Simulation summary

r2SCAN run on MoSi2 (space group I4/mmm), cleavage through a sheet of B on Si sites in the (001) plane, C11b structure, 2.44 B per nm² or 1 per 4 primitive cells of the plane, neutral cell, cut between atomic planes 1.33 Å apart, with Si outermost on both sides (remark: not checked against measurements) finished: W_sep(with B) − W_sep(pure) per B atom for rigid cleavage = 0.00 eV, critical cleavage stress σ_c for rigid separation = 35.5 GPa, relative change in cohesive strength (peak traction) vs. the pure crystal = 0.5 %